Simulation summary

At the r2SCAN+SOC level, Hf<sub>4</sub>GaPC<sub>2</sub> (space group P-6m2) shows a D(E) averaged from about 0.2 eV below to about 0.2 eV above E<sub>F</sub> of 0.322 states/eV per atom.
According to DFT-r2SCAN, NbV<sub>2</sub>C<sub>2</sub> (space group R-3m) has a D(E) averaged from about 0.2 eV below to about 0.2 eV above E<sub>F</sub> of 0.490 states/eV per atom.
At the SCAN level, MgYSn2 (space group P4/mmm) (+2.25% shear strain between [001] and [110]) shows a D(E) averaged from about 0.2 eV below to about 0.2 eV above E<sub>F</sub> of 0.434 states/eV per atom, a mean Fermi speed of 7.558 10⁵ m/s, an E<sub>strained</sub> − E<sub>unstrained</sub> of 1.253 meV atom⁻¹ and a shearing stress of 0.709 GPa.
According to DFT-HSE06, BaLaTe2 (space group R-3m) has a D(E) averaged from about 0.2 eV below to about 0.2 eV above E<sub>F</sub> of 0.419 states/eV per atom, a mean Fermi speed of 6.122 10⁵ m/s, a polycrystalline shear modulus in the Voigt-Reuss-Hill approximation of 23.49 GPa, an E<sub>Hill</sub> of 59.65 GPa, an elastic stiffness constant C<sub>11</sub> of 72.47 GPa and an elastic stiffness constant C<sub>12</sub> of 21.51 GPa.
According to DFT-HSE06, WAs<sub>2</sub> (space group C2/m) (ε_[010] = +1%, uniaxial) has a D(E) averaged from about 0.2 eV below to about 0.2 eV above E<sub>F</sub> of 0.230 states/eV per atom, an E<sub>strained</sub> − E<sub>unstrained</sub> of 1.191 meV atom⁻¹ and an axial stress under uniaxial loading (tensile positive) of 2.136 GPa.
At the optB88-vdW level, LaIrZn (space group P-6m2) shows a D(E) averaged from about 0.2 eV below to about 0.2 eV above E<sub>F</sub> of 0.515 states/eV per atom.
According to DFT-r2SCAN, La<sub>2</sub>InGa<sub>3</sub>Al<sub>4</sub> (space group Amm2) (ε_[001] = +0.8%, uniaxial) has a D(E) averaged from about 0.2 eV below to about 0.2 eV above E<sub>F</sub> of 0.493 states/eV per atom, an E<sub>strained</sub> − E<sub>unstrained</sub> of 0.294 meV atom⁻¹ and an axial stress under uniaxial loading (tensile positive) of 0.462 GPa.
At the AM05+SOC level, ZrPtCu<sub>2</sub> (space group P4/mmm) shows a D(E) averaged from about 0.2 eV below to about 0.2 eV above E<sub>F</sub> of 1.062 states/eV per atom.
According to optB86b-vdW, Mo<sub>3</sub>AlGa<sub>2</sub>Sb<sub>3</sub> (space group Fmm2) has a D(E) averaged from about 0.2 eV below to about 0.2 eV above E<sub>F</sub> of 0.156 states/eV per atom.
According to DFT (LDA), Ca<sub>2</sub>La<sub>4</sub>Hf<sub>2</sub>ON (space group I4/mmm) has a D(E) averaged from about 0.2 eV below to about 0.2 eV above E<sub>F</sub> of 1.254 states/eV per atom.
At the DFT-HSE06 level, Ti<sub>3</sub>NbMoSi<sub>3</sub> (space group P4mm) (fixed Ti<sub>3</sub>NbMoAl<sub>3</sub> cell) shows a D(E) averaged from about 0.2 eV below to about 0.2 eV above E<sub>F</sub> of 0.336 states/eV per atom, a spin polarisation of the electronic states near the Fermi level of -2.18 % and a maximum site-projected spin moment of 0.772 μB.
According to DFT-HSE06, Ti<sub>3</sub>Ir<sub>2</sub>NiAl<sub>3</sub> (space group P-62m) has a D(E) averaged from about 0.2 eV below to about 0.2 eV above E<sub>F</sub> of 0.099 states/eV per atom.
At the DFT (LDA) level, Hf3TaNi2 (space group Fmm2) shows a D(E) averaged from about 0.2 eV below to about 0.2 eV above E<sub>F</sub> of 0.878 states/eV per atom.
According to DFT (LDA), Mg2Y3Sc (space group P4/mmm) has a D(E) averaged from about 0.2 eV below to about 0.2 eV above E<sub>F</sub> of 1.366 states/eV per atom.
According to DFT (LDA), BaRuAs (space group P4/nmm) has a D(E) averaged from about 0.2 eV below to about 0.2 eV above E<sub>F</sub> of 0.676 states/eV per atom.
At the DFT-HSE06 level, Mg2Pt5Cu (space group I4/mmm) shows a D(E) averaged from about 0.2 eV below to about 0.2 eV above E<sub>F</sub> of 0.468 states/eV per atom.
According to DFT-PBEsol, TiPtHg (space group P4/nmm) (fixed TiPtAu cell) has a D(E) averaged from about 0.2 eV below to about 0.2 eV above E<sub>F</sub> of 0.930 states/eV per atom.
According to r2SCAN+rVV10, Ni<sub>2</sub>Te (space group Cmcm) (ε<sub>biax</sub> = +0.5% in the (010) plane) has a D(E) averaged from about 0.2 eV below to about 0.2 eV above E<sub>F</sub> of 1.065 states/eV per atom, an E<sub>strained</sub> − E<sub>unstrained</sub> of 0.284 meV atom⁻¹ and a mean in-plane stress σ<sub>∥</sub> (positive = tensile) of 0.452 GPa.
According to MN15-L, MgPd5As (space group P4/mmm) has a D(E) averaged from about 0.2 eV below to about 0.2 eV above E<sub>F</sub> of 0.272 states/eV per atom.
According to DFT-PBEsol, Ta<sub>5</sub>VCN<sub>2</sub> (space group P3m1) (remark: doubtful) has a D(E) averaged from about 0.2 eV below to about 0.2 eV above E<sub>F</sub> of 0.414 states/eV per atom.
According to DFT-r2SCAN, Cu<sub>3</sub>Al (space group I4/mmm) has a D(E) averaged from about 0.2 eV below to about 0.2 eV above E<sub>F</sub> of 0.299 states/eV per atom and a mean Fermi speed of 9.900 10⁵ m/s.
According to DFT-r2SCAN, CaLaGaSi (space group Amm2) has a D(E) averaged from about 0.2 eV below to about 0.2 eV above E<sub>F</sub> of 0.376 states/eV per atom, a mean Fermi speed of 3.337 10⁵ m/s, a direction-averaged Drude plasma frequency of 2.211 eV and a direction-averaged ρλ of 39.02 10⁻¹⁶ Ω m².
According to DFT-PBEsol, FeB-type TiSi (shear strain of +1.12% between the [100] and [010] directions) has a D(E) averaged from about 0.2 eV below to about 0.2 eV above E<sub>F</sub> of 0.298 states/eV per atom, an E<sub>strained</sub> − E<sub>unstrained</sub> of 0.911 meV atom⁻¹ and a shearing stress of 1.791 GPa.
At the MS-B86bl level, CaLa<sub>2</sub>InN (space group P4/mmm) (fixed SrLa<sub>2</sub>InN cell) shows a D(E) averaged from about 0.2 eV below to about 0.2 eV above E<sub>F</sub> of 0.442 states/eV per atom.